Simulation summary

gaseous Cr(C2H4)(CO)4⁺, quartet, cation of: tetracarbonyl(ethylene)chromium by ωB97X-D3(BJ) (remark: a ground state's spin is unsure) → q_Hirshfeld(Cr) 0.34 e, stockholder (Hirshfeld) charge on the coordinated ethene 0.23 e, Hirshfeld charge on each CO ligand 0.11 e, Cr Hirshfeld spin population 2.69, Hirshfeld-partitioned spin on the ethylene ligand 0.10, net spin population on each carbon monoxide ligand by Hirshfeld partitioning 0.04